First-principles data

Crystal, Space group, Case, Theory, Remark, Result
gaseous SiMe2(NHSiMe3)⁺, -, "singlet, cation of: dimethyl(trimethylsilylamido)silicon", ωB97X-D3(BJ), -, zero-point energy 5.538 eV
amorphous InGaO_x (In/Ga = 2/1), -, "O atom (bonded to 1 In and 2 Ga; 2.85 Å from the defect) at an O vacancy holding one H (charge +1; as H on metal; the missing O was bonded to 1 In and 2 Ga; nearest metals Ga at 2.1 Å, Ga at 2.5 Å, In at 3.1 Å, Ga at 3.2 Å and Ga at 3.6 Å)", HSE06 on r²SCAN geometries, such values missed their lab check; a learned potential made the glass, quadrupole coupling C_Q of ¹⁷O 5.87 MHz
"model SiOCH surface (methylated a-SiO2, 2.8 Si-CH3 and 1.4 OH per nm²) bearing O-MoF5* formed from O-H* and MoF6 with release of HF", -, "reaction MoF5* + H2 → MoHF4* + HF, cell footprint 1.45 nm², gas pressure set to 10 Pa", transition-state theory on rev-vdW-DF2//r²SCAN+rVV10, not checked against measurements; one patch of a glass that a learned potential made; the slab may have a lower form, "log10 of the net rate per site in s⁻¹, ignoring competing reactions (150 °C) -16.3; log10 of the net rate per site in s⁻¹, ignoring competing reactions (250 °C) -12.8; log10 of the net rate per site in s⁻¹, ignoring competing reactions (350 °C) -10.4; log10 of the net rate per site in s⁻¹, ignoring competing reactions (450 °C) -8.7"
4H-SiC, P63mc, "B on Si's site next to a vacancy of C, 4H polytype, charge -1, C1 symmetry, local vibrational mode: the highest of 2, mostly of atoms other than the defect's B, in a phonon gap", r2SCAN, "its lab check passed, but had no case like this", isotope shift of the harmonic wavenumber (¹⁰B in place of ¹¹B at the defect's B) 0.9 cm-1; isotope shift of the harmonic wavenumber (¹³C in place of ¹²C at a C 1.63 Å from the defect's B) -8.8 cm-1
monoclinic hafnium dioxide, "P21/c, no. 14", "arsenic-on-hafnium substitution, charge -2, spin 1/2, about C1 symmetry, nucleus: O with 2 Hf at 1.96 to 1.97 Å, 2.6 Å from the atom with the most spin", HSE06, this charge is never the stable one, principal ¹⁷O hyperfine value (smallest in size) -26.4 MHz; principal ¹⁷O hyperfine value (middle in size) -26.6 MHz; principal ¹⁷O hyperfine value (largest in size) -41.5 MHz; core-polarization part of the isotropic ¹⁷O hyperfine coupling 3.64 MHz
Al substituting for Hf at the 180° domain wall on (100) in ferroelectric orthorhombic (Pca2_1) Hf0.5Zr0.5O2, -, "tetragonal pattern preserved, polar layers aligned, layered cation ordering alternating along c, charge state -1, defect at (0, 0, 0) in the nonpolar parent cell, one defect per 51 Å² of wall area, wall motion with O remaining inside its cation tetrahedron", PBEsol on r²SCAN+rVV10 geometries, "not checked against measurements; the fixed cell favours places midway through a step; depends on the cell's width; uncorrected for its images' field, which can attract the wall", barrier for the wall to step through the defect (easier direction) 0.106 eV; barrier for the wall to step through the defect (harder direction) 0.109 eV; highest overall climb for the wall to pass the defect (easier direction) 0.310 eV; highest overall climb for the wall to pass the defect (harder direction) 0.340 eV
"Mo(110), with half a layer of O in threefold hollows (2×1)", -, "one impact of a neutral 25 eV Ar atom, incident along the normal, aimed at a point 0.1 Å from the highest Mo atom, on a line that passes 1.77 Å from O 1.1 Å above the top and 1.78 Å from O 1.1 Å above the top, slab at 0 K", r²SCAN molecular dynamics, "not checked against measurements; one trajectory, not a mean", kinetic energy of the reflected Ar 8.24 eV; share of its energy that the reflected Ar keeps 32.9 %; exit angle of the reflected Ar (from the normal) 40 degrees; scattering angle of the reflected Ar (from its incident direction) 140 degrees
gas-phase reaction [AlMe2(NMe2)]2 → 2 AlMe2(NMe2), -, -, ωB97M(2)//PBE0-D3(BJ), not checked against measurements, dissociation enthalpy at 298 K 228.4 kJ/mol
bare Pt(111), -, "one impact of a neutral 6.8 eV Xe atom, incident at 45° from the normal, on a line that passes 1.17 Å from Pt at the top and 1.94 Å from Pt at the top, slab at 0 K", r²SCAN molecular dynamics, "one trajectory, not a mean", "greatest depth of the Xe (below the host's highest atom, negative above it) -1.86 Å; closest approach of the projectile to any Pt atom 2.17 Å; greatest recoil energy of any of the slab's Pt atoms 1.66 eV"
Pbcn ZrO2 (011) slab in vacuum (8 cation layers), -, "indices defined for lattice constants 5.0, 5.6, 5.2 Å, nothing adsorbed", r²SCAN+rVV10, "not checked against measurements; the Pbcn crystal isn't quite a minimum; the film left that phase as it relaxed, and what it became depends on the search", excess stress per face along the cell's 5.03 Å edge (positive if tensile) -4.71 N/m; excess stress per face perpendicular to the cell's 5.03 Å edge (positive if tensile) -1.44 N/m; magnitude of the shear excess stress per face along the cell's 5.03 Å edge 0.02 N/m
the reaction CC(C)O* → CCO* + C* on Ru(10-15), -, -, RPBE//rev-vdW-DF2, not checked against measurements, reaction energy (each species adsorbed separately) -0.72 eV
homogeneous gas reaction in which RhCl(CO) oxidatively adds NH3 to afford RhH(NH2)Cl(CO), -, -, transition-state theory with Eckart tunneling on PW6B95-D3(BJ)//ωB97X-D3(BJ), "the same calculation in ωB97M-V missed its lab check on rates; needs a change of spin, so may be far slower; may be far slower at low pressure", "log10 of the rate constant in cm³ molecule⁻¹ s⁻¹ (100 °C, singlet path, high-pressure limit) -18.2; log10 of the rate constant in cm³ molecule⁻¹ s⁻¹ (200 °C, singlet path, high-pressure limit) -17.1; log10 of the rate constant in cm³ molecule⁻¹ s⁻¹ (300 °C, singlet path, high-pressure limit) -16.3; log10 of the rate constant in cm³ molecule⁻¹ s⁻¹ (400 °C, singlet path, high-pressure limit) -15.7"
an isolated pair of neutral O and Zn atoms, -, "lowest electronic state found, relative to the separate atoms", scalar-relativistic LDA, not checked against measurements, interaction energy (0.4 Å apart) 921.8 eV; interaction energy (0.45 Å apart) 642.0 eV; interaction energy (0.5 Å apart) 456.7 eV; interaction energy (0.6 Å apart) 245.3 eV; interaction energy (0.7 Å apart) 140.1 eV; interaction energy (0.8 Å apart) 82.47 eV
gaseous SnMe3(NSi2H6), -, name: (disilylamido)trimethyltin, binary-encounter-Bethe (BEB) theory on Hartree-Fock orbitals with an ωB97M-V threshold, not checked against measurements, total electron-impact ionization cross section at 10 eV 0.190 Å²; total electron-impact ionization cross section at 12 eV 0.741 Å²; total electron-impact ionization cross section at 15 eV 2.87 Å²; total electron-impact ionization cross section at 20 eV 8.34 Å²; total electron-impact ionization cross section at 30 eV 15.9 Å²; total electron-impact ionization cross section at 50 eV 21.6 Å²
bixbyite indium sesquioxide, "Ia-3, no. 206", "iron-on-indium substitution, charge +1, spin 2, on the In site with 6 O at a mean 2.19 Å, about C2 symmetry, nucleus: O with 1 Fe at 2.03 Å and 3 In at 2.17 to 2.24 Å, 2.03 Å from the atom with the most spin, mean of 2 alike", HSE06, -, isotropic ¹⁷O hyperfine coupling a -4.48 MHz; axial ¹⁷O hyperfine coupling b (A∥ = a + 2b) 0.77 MHz; quadrupole coupling eQVzz/h of ¹⁷O -2.85 MHz; field-gradient asymmetry η 0.16; net spin on the atom (in its Voronoi cell) -0.015 electrons; net s spin on the atom (in its PAW sphere) 0.002 electrons
pristine W(110), -, "(cyclopentadienyl)tris(dimethylamido)hafnium adsorbed on a full inhibitor layer of ethanol (bound by EtOH → C2H5O* + ½ H2; 6.7 per nm²), 1.48 nm² periodic slab model", r²SCAN+rVV10, -, shortest distance from the molecule's Hf to an inhibitor's H 3.42 Å; height of the precursor's Hf above the undisturbed layer's top heavy atom 3.4 Å; net Bader charge of the adsorbed molecule 0.01 e